DFT results

r2SCAN+U run on MgMn3CrO8 [Cm] finished: electron occupation of the 3d subshell per manganese atom = 4.8, band center ε_3d − E_VBM of occupied Mn states = -4.80 eV, electron occupation of the 3d subshell per chromium atom = 4.1, band center ε_3d − E_VBM of occupied Cr states = -2.82 eV, electron occupation of the 2p subshell per oxygen atom = 5.0, band center ε_2p − E_VBM of occupied O states = -4.17 eV
r2SCAN meta-GGA run on Li4Tb3TmSe8 [R-3m] finished: atomic volume = 23 Å³/atom